DFT results

Formula & System & Method & Remark & Result \\
\hline
Al(CH₃)ClF* on Al-terminated D0₂₃ (tI16) ZrAl₃(110) & - & rev-vdW-DF2 & this method missed its lab check & E_ads (negative if bound) -1.99 eV; formation energy relative to Al(s), CH₄(g), HCl(g), HF(g) and H₂(g) -3.78 eV \\
ClF₃ on GaN(0001) with the top Ga atoms 75% NH₂- and 25% NH₃-covered & coverage 0.95 × 10¹⁴ cm⁻², molecular state & ωB97M-V//r2SCAN+rVV10 & not checked against measurements; the slab has an unscreened polarization field; at best metastable, as a reacted form is lower in r2SCAN+rVV10 & adsorption energy E_ads (negative = exothermic) -0.41 eV \\
Ni(CH₂CHCH₂)₂* on Al/Ni-terminated NiAl(110) precovered with 12.8 Al*/nm² & slab cell with a surface area of 0.94 nm² & rev-vdW-DF2 & this method missed its lab check on clean surfaces; the surface itself rearranges & E_ads (negative if bound) -1.99 eV \\
F adsorbed on the Si-terminated (112) surface of tetragonal WSi₂ with 12.9 preadsorbed O atoms per nm² & slab cell with a surface area of 1.24 nm² & optB88-vdW//rev-vdW-DF2 & the same calculation in rev-vdW-DF2 missed its lab check on clean surfaces; the surface itself rearranges; may include a further rebuilding of the surface & E_ads (negative if bound) -5.82 eV; change in adsorption energy relative to the clean surface (positive = weaker binding) -0.18 eV \\
SiMe3(NMe2) adsorbed on Si(100)-(2×1), with one Br on each dimer atom & coverage 0.85 × 10¹⁴ cm⁻², molecular state & ωB97M-V//r2SCAN+rVV10 & not checked against measurements & adsorption energy E_ads (negative = exothermic) -0.58 eV \\
Mo(acac)3 adsorbed on Mo(110) precovered with 9.1 H per nm² & 1.75 nm² cell, acac: acetylacetonate & rev-vdW-DF2 & this method missed its lab check on clean surfaces & E_ads (negative if bound) -5.48 eV; change in adsorption energy relative to the clean surface (positive = weaker binding) 1.35 eV \\
SiH₂Cl₂ on GaAs(100)(2×2) terminated by As dimers carrying one H per dimer & coverage 0.78 × 10¹⁴ cm⁻², molecular state & rev-vdW-DF2//r2SCAN+rVV10 & not checked against measurements & adsorption energy E_ads (negative = exothermic) -0.35 eV \\
Pt(CH3)2(CO)2 adsorbed on Si-terminated PtSi(011) (axes b < a < c) precovered with 3.8 CH3 per nm² & slab cell with a surface area of 1.58 nm² & rev-vdW-DF2 & this method missed its lab check on clean surfaces & E_ads (negative if bound) -1.26 eV \\
clean monoclinic ZrO₂(1̄11) substrate after SiH₃Cl adsorption & coverage 0.75 × 10¹⁴ cm⁻², molecular state & r2SCAN+rVV10 & not checked against measurements; at best metastable, as a reacted form is lower in r2SCAN+rVV10 & adsorption energy E_ads (negative = exothermic) -1.07 eV \\
W(NtBu)2(NMe2)2 adsorbed on Si0.5Ge0.5(100), with OH on each dimer's Si and H on its Ge, on alternate sides of the row & coverage 0.41 per nm², intact & r2SCAN+rVV10 & not checked against measurements; one random arrangement of the alloy & adsorption energy E_ads (negative = exothermic) -0.97 eV \\
adsorbed O₃ on chd-precovered (1.2 nm⁻²) Ru(101̄5) & 1.69 nm² cell, chd: 1,3-cyclohexadiene & rev-vdW-DF2 & this method missed its lab check on clean surfaces; includes a transfer of charge that depends on the cell, and is probably overstated; an adsorbed state may be short-lived; only a state on top of the layer, and a chemisorbed one may have been missed; it may split as it lands & E_ads (negative if bound) -0.61 eV \\
Si₂H₆ adsorbed on the Co/Si-terminated (100) surface of CoSi at an acetylacetonate precoverage of 2.6 nm⁻² & 1.56 nm² cell, acac: acetylacetonate & RPBE//rev-vdW-DF2 & the same calculation in rev-vdW-DF2 missed its lab check on clean surfaces; the surface itself rearranges; the layer rearranges into a higher form than its reference, and a lower one may exist; it may split as it lands & E_ads (negative if bound) 0.22 eV \\